Formula & Symmetry & Case & Method & Remark & Result \\
\hline
2H-molybdenum sulfide selenide & P6$_{3}$mc, hexagonal & manganese-for-molybdenum substitution (MnMo) & r2SCAN+rVV10 with HSE06 band edges & - & E(1+/0) - E$_{VBM}$ 0.06 eV; E$_{CBM}$ - E(1+/0) 1.31 eV; E(0/1-) - E$_{VBM}$ 0.87 eV; E$_{CBM}$ - E(0/1-) 0.49 eV; E(1-/2-) - E$_{VBM}$ 1.30 eV; E$_{CBM}$ - E(1-/2-) 0.07 eV \\
MnF$_{5}$ & P2$_{1}$, monoclinic & (021) surface plane, outermost layer F, subsurface F & r2SCAN+rVV10 & The electron affinity lies outside the usual range, so it may be wrong & surface energy γ̄ (mean of top and bottom surfaces) 0.18 J m-2; mean surface stress (f$_{xx}$ + f$_{yy}$)/2 (tension positive) -0.1 N/m \\